First-principles data

TiIrCoAl [Pmmm, No. 47]; DFT-PBE (remark: doubtful: it includes the strain energy of another functional's geometry); E_f -0.71 eV atom⁻¹
HfTi2SiO8 [C2/m, No. 12]; SevenNet-0+D3(BJ) (machine-learned potential); E_f -3.09 eV atom⁻¹
Sn2FeNbO6 [P4/mmm], at 6 GPa; WC; atomic volume 11.8 Å³/atom
high-temperature clinoenstatite (MgSiO3) [C2/c], +1% uniaxial strain along [001]; PBEsol0; calculated smallest direct gap 7.035 eV; vs observed: unstrained MgSiO3 (enstatite, Pbca): band gap 8.8 eV (300 K, normal-incidence specular reflectance)
ordered CdSe0.5Te0.5 [R3m, No. 160]; DFT-PBE; atomic volume 33.4 Å³/atom
Ge4Se3Te [Pm]; r2SCAN+rVV10; electron effective mass m* 0.27 m0
Sc2ZnPb [P4/mmm, No. 123], uniaxial strain ∥ [100]: +3%; TPSS; density of states within about 0.2 eV of the Fermi energy 0.657 states/eV per atom; average electron speed at the Fermi level 3.109 10⁵ m/s
ordered In0.5Ga0.5S0.5Se0.5, atomically thin sheet, strained +1% along both in-plane axes; DFT-PBEsol; electron affinity χ 4.61 eV